{"compound": "monoclinic Ti2ZrSiGe5", "space_group": "#5", "method": "HSE", "energy of formation [eV/atom]": -0.46}
{"compound": "orthorhombic CaSn2ZnO4", "space_group": "#44", "method": "rev-vdW-DF2", "energy of formation [eV/atom]": -1.73}
{"compound": "tetragonal MnCdS2", "space_group": "#115", "method": "r²SCAN", "remark": "not the ground state; doubtful: it includes the strain energy of another functional's geometry", "energy of formation [eV/atom]": -0.74}
{"compound": "orthorhombic FePtPd14", "space_group": "#38", "method": "PET-OMat-S (machine-learned potential)", "energy of formation [eV/atom]": -0.03}